1. Sc4CSeS2 (space group Imma), Imma order with 46% unlike pairs: r2SCAN volume 17.2 Å³ per atom
2. NiCo4RhRu2 (space group P4/mmm): rVV10 net magnetic moment 0.65 μB per atom
3. W2Ir3Co3 (space group Pm): r2SCAN density 17.55 g/cm³, mean distance to the nearest neighbour 2.590 Å, lattice constant a 5.342 Å, lattice constant b 4.278 Å, lattice constant c 5.348 Å, β of the conventional cell 119.8 °
4. AgMnZr2 (space group P4/mmm), at 7.5 GPa: AM05 density of states within about 0.2 eV of the Fermi level 0.902 states/eV per atom, mean Fermi velocity 3.642 10⁵ m/s